Relaxed structures from a DFT study of the ligand transfer O* + CF4 → O-CF3* + F*, which hands F to a top Al atom (originally bonded to 3 O) on bare amorphous Al2O3

They can include metastable forms and reference structures, such as a clean host or a free molecule. Learned potentials proposed many of the starting structures, and made any amorphous part.

A slab (Al36CF4H6O57), relaxed in r2SCAN+rVV10 with the first 52 atoms held:
104
Lattice="10.3634 0 0 -0.0736 10.699 0 0 0 27.5" pbc="T T F"
H 0.559 4.656 6
H 9.607 0.713 6.199
H 5.632 10.403 6.731
O 0.467 5.129 6.829
O 9.748 10.666 6.761
H 9.216 6.821 7.071
O 5.081 10.394 7.52
H 5.85 3.325 7.611
H 1.074 0.032 7.696
O 8.667 6.339 7.703
O 9.895 2.857 7.856
O 7.309 9.059 7.923
O 7.394 1.112 8.008
O 5.21 2.731 8.013
O 2.407 3.369 8.13
Al 9.449 4.684 8.081
Al 1.776 5.05 8.104
O 2.843 6.349 8.106
Al 8.641 10.293 8.097
O 1.708 0.529 8.281
Al 1.059 2.227 8.485
Al 5.694 1.061 8.626
O 7.882 4.029 8.639
O 9.609 8.793 8.656
Al 8.473 2.212 8.85
Al 5.698 9.097 8.78
Al 8.071 7.672 8.858
O 3.776 9.044 9.201
Al 3.864 3.176 9.336
O 0.419 4.942 9.326
O 9.387 0.712 9.424
Al 3.141 7.388 9.432
O 4.031 1.361 9.509
O 6.329 7.542 9.528
Al 2.936 10.63 9.5
O 5.972 10.427 9.972
Al 6.879 4.149 10.114
O 0.801 2.328 10.245
O 5.134 4.168 10.174
Al 10.305 8.272 10.16
O 1.593 7.613 10.329
O 9.011 7.104 10.36
O 7.605 2.534 10.503
O 2.728 4.054 10.619
Al 0.226 0.58 10.739
O 4.096 6.629 10.674
Al 0.954 4.024 10.781
O 1.936 10.629 10.955
O 7.274 5.504 11.122
Al 5.875 6.843 11.183
O 9.971 9.604 11.252
Al 4.009 4.947 11.604
Al 5.89 10.109 11.681
Al 8.934 6.028 11.77
Al 8.107 1.827 11.994
O 10.136 4.626 11.986
Al 1.854 7.183 12.058
O 9.787 1.355 12.187
O 6.295 8.393 12.15
O 7.269 0.356 12.459
O 0.133 7.355 12.531
O 2.461 5.626 12.623
O 5.21 5.948 12.644
O 4.405 10.538 12.563
O 4.568 3.481 12.71
Al 2.528 10.358 12.683
O 2.577 8.515 12.945
Al 10.098 9.032 12.911
O 2.342 1.474 13.225
O 7.577 2.778 13.421
O 8.53 5.852 13.498
O 0.785 10.293 13.544
Al 0.589 1.356 13.566
Al 3.49 2.619 13.833
Al 6.91 8.341 13.83
O 8.559 9.039 13.78
Al 5.92 3.262 13.858
Al 9.883 4.641 13.871
Al 7.822 10.624 14.115
O 0.009 2.906 14.156
Al 4.862 0.038 14.346
Al 2.387 5.37 14.393
Al 5.123 6.054 14.366
O 4.998 1.803 14.526
O 6.307 9.876 14.594
O 0.701 5.597 14.794
Al 2.719 8.36 14.769
Al 8.754 2.632 14.862
O 2.935 3.847 14.865
O 6.085 4.653 14.922
O 3.528 6.686 14.904
O 6.441 7.083 14.864
O 3.475 9.887 15.007
O 8.788 0.953 15.111
Al 7.719 5.735 15.147
O 8.695 4.239 15.401
O 1.194 8.158 15.549
Al -0.011 6.995 15.598
F 1.417 1.051 15.954
O 8.77 6.812 16.089
C 0.961 1.223 17.202
F 0.159 2.283 17.222
F 0.299 0.153 17.576
F 1.988 1.431 17.999

A slab (Al36CF4H6O57), relaxed in r2SCAN+rVV10 with the first 52 atoms held:
104
Lattice="10.3634 0 0 -0.0736 10.699 0 0 0 27.5" pbc="T T F"
H 0.559 4.656 6
H 9.607 0.713 6.199
H 5.632 10.403 6.731
O 0.467 5.129 6.829
O 9.748 10.666 6.761
H 9.216 6.821 7.071
O 5.081 10.394 7.52
H 5.85 3.325 7.611
H 1.074 0.032 7.696
O 8.667 6.339 7.703
O 9.895 2.857 7.856
O 7.309 9.059 7.923
O 7.394 1.112 8.008
O 5.21 2.731 8.013
O 2.407 3.369 8.13
Al 9.449 4.684 8.081
Al 1.776 5.05 8.104
O 2.843 6.349 8.106
Al 8.641 10.293 8.097
O 1.708 0.529 8.281
Al 1.059 2.227 8.485
Al 5.694 1.061 8.626
O 7.882 4.029 8.639
O 9.609 8.793 8.656
Al 8.473 2.212 8.85
Al 5.698 9.097 8.78
Al 8.071 7.672 8.858
O 3.776 9.044 9.201
Al 3.864 3.176 9.336
O 0.419 4.942 9.326
O 9.387 0.712 9.424
Al 3.141 7.388 9.432
O 4.031 1.361 9.509
O 6.329 7.542 9.528
Al 2.936 10.63 9.5
O 5.972 10.427 9.972
Al 6.879 4.149 10.114
O 0.801 2.328 10.245
O 5.134 4.168 10.174
Al 10.305 8.272 10.16
O 1.593 7.613 10.329
O 9.011 7.104 10.36
O 7.605 2.534 10.503
O 2.728 4.054 10.619
Al 0.226 0.58 10.739
O 4.096 6.629 10.674
Al 0.954 4.024 10.781
O 1.936 10.629 10.955
O 7.274 5.504 11.122
Al 5.875 6.843 11.183
O 9.971 9.604 11.252
Al 4.009 4.947 11.604
Al 5.89 10.109 11.681
Al 8.934 6.028 11.77
Al 8.106 1.827 11.994
O 10.136 4.626 11.987
Al 1.854 7.183 12.057
O 9.786 1.355 12.188
O 6.295 8.393 12.15
O 7.268 0.357 12.459
O 0.133 7.355 12.531
O 2.461 5.626 12.623
O 5.21 5.948 12.644
O 4.405 10.538 12.562
O 4.568 3.481 12.711
Al 2.528 10.357 12.684
O 2.576 8.514 12.945
Al 10.098 9.032 12.911
O 2.342 1.475 13.224
O 7.577 2.779 13.421
O 8.53 5.853 13.499
O 0.786 10.294 13.544
Al 0.589 1.357 13.566
Al 3.49 2.619 13.833
Al 6.91 8.341 13.83
O 8.559 9.04 13.78
Al 5.92 3.262 13.858
Al 9.882 4.641 13.871
Al 7.821 10.624 14.114
O 0.008 2.906 14.157
Al 4.862 0.038 14.345
Al 2.387 5.37 14.393
Al 5.123 6.054 14.366
O 4.998 1.803 14.526
O 6.306 9.876 14.593
O 0.701 5.596 14.794
Al 2.718 8.36 14.769
Al 8.753 2.633 14.863
O 2.935 3.846 14.866
O 6.084 4.653 14.923
O 3.528 6.686 14.904
O 6.441 7.083 14.865
O 3.473 9.888 15.004
O 8.785 0.954 15.111
Al 7.718 5.735 15.147
O 8.694 4.24 15.402
O 1.194 8.158 15.549
Al -0.011 6.995 15.598
F 1.416 1.051 15.946
O 8.77 6.812 16.089
C 0.958 1.207 17.196
F 0.153 2.263 17.227
F 0.3 0.131 17.558
F 1.983 1.408 17.997

A slab (Al36CF4H6O57), relaxed in r2SCAN+rVV10 with the first 52 atoms held:
104
Lattice="10.3634 0 0 -0.0736 10.699 0 0 0 27.5" pbc="T T F"
H 0.559 4.656 6
H 9.607 0.713 6.199
H 5.632 10.403 6.731
O 0.467 5.129 6.829
O 9.748 10.666 6.761
H 9.216 6.821 7.071
O 5.081 10.394 7.52
H 5.85 3.325 7.611
H 1.074 0.032 7.696
O 8.667 6.339 7.703
O 9.895 2.857 7.856
O 7.309 9.059 7.923
O 7.394 1.112 8.008
O 5.21 2.731 8.013
O 2.407 3.369 8.13
Al 9.449 4.684 8.081
Al 1.776 5.05 8.104
O 2.843 6.349 8.106
Al 8.641 10.293 8.097
O 1.708 0.529 8.281
Al 1.059 2.227 8.485
Al 5.694 1.061 8.626
O 7.882 4.029 8.639
O 9.609 8.793 8.656
Al 8.473 2.212 8.85
Al 5.698 9.097 8.78
Al 8.071 7.672 8.858
O 3.776 9.044 9.201
Al 3.864 3.176 9.336
O 0.419 4.942 9.326
O 9.387 0.712 9.424
Al 3.141 7.388 9.432
O 4.031 1.361 9.509
O 6.329 7.542 9.528
Al 2.936 10.63 9.5
O 5.972 10.427 9.972
Al 6.879 4.149 10.114
O 0.801 2.328 10.245
O 5.134 4.168 10.174
Al 10.305 8.272 10.16
O 1.593 7.613 10.329
O 9.011 7.104 10.36
O 7.605 2.534 10.503
O 2.728 4.054 10.619
Al 0.226 0.58 10.739
O 4.096 6.629 10.674
Al 0.954 4.024 10.781
O 1.936 10.629 10.955
O 7.274 5.504 11.122
Al 5.875 6.843 11.183
O 9.971 9.604 11.252
Al 4.009 4.947 11.604
Al 5.89 10.108 11.679
Al 8.943 6.034 11.777
Al 8.097 1.825 11.992
O 10.142 4.618 11.998
Al 1.841 7.179 12.053
O 6.294 8.392 12.147
O 9.78 1.366 12.178
O 7.26 0.36 12.469
O 0.117 7.349 12.509
O 2.457 5.628 12.622
O 5.207 5.95 12.648
O 4.402 10.539 12.55
O 4.572 3.483 12.706
Al 2.529 10.358 12.689
O 2.557 8.516 12.935
Al 10.097 9.025 12.924
O 2.347 1.486 13.224
O 7.579 2.791 13.411
Al 0.595 1.372 13.526
O 8.529 5.844 13.502
O 0.774 10.312 13.549
Al 3.497 2.628 13.835
Al 6.909 8.337 13.825
O 8.55 9.047 13.782
Al 5.924 3.269 13.853
Al 9.884 4.639 13.883
Al 7.801 10.622 14.131
O 0.008 2.885 14.183
Al 4.854 0.042 14.332
Al 2.388 5.38 14.39
Al 5.122 6.058 14.37
O 5.002 1.806 14.519
O 6.284 9.862 14.591
O 0.705 5.579 14.814
Al 2.697 8.37 14.755
Al 8.736 2.625 14.858
O 2.956 3.864 14.865
O 6.085 4.654 14.925
O 3.526 6.701 14.903
O 6.446 7.082 14.867
O 3.435 9.915 14.965
Al 7.723 5.735 15.147
O 8.708 0.962 15.16
O 8.692 4.23 15.404
O 1.169 8.156 15.511
Al 0.032 6.938 15.732
O 8.775 6.776 16.121
F 0.816 6.316 17.633
F 10.063 4.489 18.05
C 0.174 5.571 18.605
F 9.589 6.304 19.123
F 1.083 5.276 19.506

A slab (Al36CF4H6O57), relaxed in r2SCAN+rVV10 with the first 52 atoms held:
104
Lattice="10.3634 0 0 -0.0736 10.699 0 0 0 27.5" pbc="T T F"
H 0.559 4.656 6
H 9.607 0.713 6.199
H 5.632 10.403 6.731
O 0.467 5.129 6.829
O 9.748 10.666 6.761
H 9.216 6.821 7.071
O 5.081 10.394 7.52
H 5.85 3.325 7.611
H 1.074 0.032 7.696
O 8.667 6.339 7.703
O 9.895 2.857 7.856
O 7.309 9.059 7.923
O 7.394 1.112 8.008
O 5.21 2.731 8.013
O 2.407 3.369 8.13
Al 9.449 4.684 8.081
Al 1.776 5.05 8.104
O 2.843 6.349 8.106
Al 8.641 10.293 8.097
O 1.708 0.529 8.281
Al 1.059 2.227 8.485
Al 5.694 1.061 8.626
O 7.882 4.029 8.639
O 9.609 8.793 8.656
Al 8.473 2.212 8.85
Al 5.698 9.097 8.78
Al 8.071 7.672 8.858
O 3.776 9.044 9.201
Al 3.864 3.176 9.336
O 0.419 4.942 9.326
O 9.387 0.712 9.424
Al 3.141 7.388 9.432
O 4.031 1.361 9.509
O 6.329 7.542 9.528
Al 2.936 10.63 9.5
O 5.972 10.427 9.972
Al 6.879 4.149 10.114
O 0.801 2.328 10.245
O 5.134 4.168 10.174
Al 10.305 8.272 10.16
O 1.593 7.613 10.329
O 9.011 7.104 10.36
O 7.605 2.534 10.503
O 2.728 4.054 10.619
Al 0.226 0.58 10.739
O 4.096 6.629 10.674
Al 0.954 4.024 10.781
O 1.936 10.629 10.955
O 7.274 5.504 11.122
Al 5.875 6.843 11.183
O 9.971 9.604 11.252
Al 4.009 4.947 11.604
Al 5.893 10.115 11.675
Al 8.962 6.05 11.786
Al 8.1 1.834 11.997
O 10.147 4.617 12.011
Al 1.827 7.171 12.043
O 6.294 8.394 12.138
O 9.781 1.384 12.174
O 7.252 0.373 12.484
O 0.095 7.326 12.472
O 4.402 10.544 12.534
O 2.454 5.627 12.624
O 4.576 3.466 12.67
O 5.204 5.957 12.651
Al 2.526 10.368 12.686
O 2.541 8.524 12.893
Al 10.119 9.004 12.956
O 2.341 1.511 13.2
O 7.593 2.815 13.414
Al 0.598 1.39 13.513
O 8.539 5.847 13.531
O 0.771 10.337 13.535
Al 3.499 2.632 13.815
Al 5.915 3.236 13.812
Al 6.911 8.334 13.802
O 8.546 9.047 13.791
Al 9.911 4.653 13.894
Al 7.788 10.619 14.146
O -0.004 2.886 14.206
Al 4.847 0.036 14.313
Al 2.389 5.386 14.393
Al 5.092 6.066 14.367
O 5.002 1.796 14.495
O 6.266 9.837 14.584
Al 2.656 8.391 14.711
O 3.014 3.889 14.842
O 0.715 5.565 14.842
O 6.486 7.05 14.843
Al 8.731 2.637 14.887
O 6.051 4.63 14.877
O 3.514 6.733 14.892
O 3.392 9.94 14.907
Al 7.62 5.609 15.062
O 8.641 0.979 15.193
O 1.072 8.178 15.322
O 8.693 4.255 15.441
Al 0.357 6.823 16.052
O 8.873 6.833 16.19
F 7.144 6.001 17.221
C 8.148 6.98 17.297
F 7.524 8.153 17.361
F 0.946 6.365 17.524
F 8.788 6.783 18.428

A slab (Al36CF4H6O57), relaxed in r2SCAN+rVV10 with the first 52 atoms held:
104
Lattice="10.3634 0 0 -0.0736 10.699 0 0 0 27.5" pbc="T T F"
H 0.559 4.656 6
H 9.607 0.713 6.199
H 5.632 10.403 6.731
O 0.467 5.129 6.829
O 9.748 10.666 6.761
H 9.216 6.821 7.071
O 5.081 10.394 7.52
H 5.85 3.325 7.611
H 1.074 0.032 7.696
O 8.667 6.339 7.703
O 9.895 2.857 7.856
O 7.309 9.059 7.923
O 7.394 1.112 8.008
O 5.21 2.731 8.013
O 2.407 3.369 8.13
Al 9.449 4.684 8.081
Al 1.776 5.05 8.104
O 2.843 6.349 8.106
Al 8.641 10.293 8.097
O 1.708 0.529 8.281
Al 1.059 2.227 8.485
Al 5.694 1.061 8.626
O 7.882 4.029 8.639
O 9.609 8.793 8.656
Al 8.473 2.212 8.85
Al 5.698 9.097 8.78
Al 8.071 7.672 8.858
O 3.776 9.044 9.201
Al 3.864 3.176 9.336
O 0.419 4.942 9.326
O 9.387 0.712 9.424
Al 3.141 7.388 9.432
O 4.031 1.361 9.509
O 6.329 7.542 9.528
Al 2.936 10.63 9.5
O 5.972 10.427 9.972
Al 6.879 4.149 10.114
O 0.801 2.328 10.245
O 5.134 4.168 10.174
Al 10.305 8.272 10.16
O 1.593 7.613 10.329
O 9.011 7.104 10.36
O 7.605 2.534 10.503
O 2.728 4.054 10.619
Al 0.226 0.58 10.739
O 4.096 6.629 10.674
Al 0.954 4.024 10.781
O 1.936 10.629 10.955
O 7.274 5.504 11.122
Al 5.875 6.843 11.183
O 9.971 9.604 11.252
Al 4.009 4.947 11.604
Al 5.892 10.116 11.676
Al 8.961 6.049 11.785
Al 8.1 1.834 11.998
O 10.146 4.616 12.01
Al 1.827 7.171 12.044
O 6.294 8.394 12.138
O 9.781 1.384 12.174
O 7.251 0.374 12.485
O 0.095 7.327 12.472
O 4.402 10.543 12.534
O 2.454 5.628 12.623
O 4.577 3.466 12.67
O 5.204 5.956 12.651
Al 2.526 10.367 12.685
O 2.54 8.524 12.895
Al 10.118 9.004 12.955
O 2.341 1.511 13.199
O 7.593 2.816 13.414
Al 0.598 1.39 13.513
O 8.539 5.846 13.53
O 0.771 10.336 13.536
Al 3.5 2.632 13.814
Al 5.915 3.236 13.813
Al 6.911 8.334 13.803
O 8.546 9.048 13.792
Al 9.911 4.652 13.893
Al 7.787 10.62 14.147
O -0.005 2.885 14.207
Al 4.846 0.035 14.315
Al 2.39 5.386 14.392
Al 5.092 6.066 14.367
O 5.002 1.796 14.495
O 6.265 9.837 14.584
Al 2.656 8.391 14.713
O 3.013 3.888 14.841
O 0.714 5.564 14.84
O 6.486 7.05 14.843
Al 8.73 2.637 14.889
O 6.051 4.63 14.878
O 3.514 6.733 14.892
O 3.392 9.939 14.91
Al 7.621 5.609 15.062
O 8.636 0.98 15.197
O 1.073 8.176 15.326
O 8.693 4.255 15.442
Al 0.357 6.82 16.052
O 8.872 6.832 16.189
F 7.143 6.008 17.226
C 8.148 6.984 17.296
F 7.528 8.159 17.356
F 0.945 6.355 17.523
F 8.791 6.79 18.428

A slab (Al36CF4H6O57), relaxed in r2SCAN+rVV10 with the first 52 atoms held:
104
Lattice="10.3634 0 0 -0.0736 10.699 0 0 0 27.5" pbc="T T F"
H 0.559 4.656 6
H 9.607 0.713 6.199
H 5.632 10.403 6.731
O 0.467 5.129 6.829
O 9.748 10.666 6.761
H 9.216 6.821 7.071
O 5.081 10.394 7.52
H 5.85 3.325 7.611
H 1.074 0.032 7.696
O 8.667 6.339 7.703
O 9.895 2.857 7.856
O 7.309 9.059 7.923
O 7.394 1.112 8.008
O 5.21 2.731 8.013
O 2.407 3.369 8.13
Al 9.449 4.684 8.081
Al 1.776 5.05 8.104
O 2.843 6.349 8.106
Al 8.641 10.293 8.097
O 1.708 0.529 8.281
Al 1.059 2.227 8.485
Al 5.694 1.061 8.626
O 7.882 4.029 8.639
O 9.609 8.793 8.656
Al 8.473 2.212 8.85
Al 5.698 9.097 8.78
Al 8.071 7.672 8.858
O 3.776 9.044 9.201
Al 3.864 3.176 9.336
O 0.419 4.942 9.326
O 9.387 0.712 9.424
Al 3.141 7.388 9.432
O 4.031 1.361 9.509
O 6.329 7.542 9.528
Al 2.936 10.63 9.5
O 5.972 10.427 9.972
Al 6.879 4.149 10.114
O 0.801 2.328 10.245
O 5.134 4.168 10.174
Al 10.305 8.272 10.16
O 1.593 7.613 10.329
O 9.011 7.104 10.36
O 7.605 2.534 10.503
O 2.728 4.054 10.619
Al 0.226 0.58 10.739
O 4.096 6.629 10.674
Al 0.954 4.024 10.781
O 1.936 10.629 10.955
O 7.274 5.504 11.122
Al 5.875 6.843 11.183
O 9.971 9.604 11.252
Al 4.009 4.947 11.604
Al 5.872 10.108 11.683
Al 8.936 6.032 11.764
Al 8.109 1.825 11.985
O 10.157 4.663 11.975
Al 1.85 7.155 12.054
O 9.784 1.345 12.182
O 6.274 8.398 12.17
O 7.263 0.356 12.434
O 0.134 7.337 12.483
O 2.48 5.614 12.636
O 5.211 5.939 12.645
O 4.385 10.517 12.593
O 4.555 3.458 12.716
Al 2.491 10.357 12.693
Al 10.084 8.987 12.894
O 2.564 8.481 12.989
O 2.293 1.418 13.328
O 7.569 2.745 13.441
O 8.528 5.858 13.482
O 0.779 10.226 13.558
Al 0.483 1.302 13.651
Al 3.469 2.59 13.844
Al 6.921 8.362 13.848
O 8.559 9.038 13.753
Al 5.909 3.249 13.873
Al 9.954 4.752 13.87
O 0.082 2.994 14.091
Al 7.889 10.642 14.058
Al 4.888 0.032 14.37
Al 2.415 5.343 14.409
Al 5.166 6.031 14.369
O 4.991 1.792 14.537
O 6.374 9.936 14.615
Al 8.831 2.694 14.782
O 0.765 5.734 14.791
Al 2.854 8.304 14.752
O 9.079 0.976 14.86
O 2.967 3.832 14.883
O 6.125 4.643 14.919
O 3.56 6.66 14.919
O 6.451 7.094 14.869
Al 7.775 5.773 15.15
O 3.564 9.812 15.076
O 8.763 4.27 15.397
O 1.3 8.205 15.813
O 8.819 6.82 16.083
Al 0.124 6.631 16.214
F 1.036 10.358 16.405
C 1.189 9.105 16.835
F 0.954 6.103 17.543
F 0.099 8.791 17.555
F 2.249 9.068 17.637
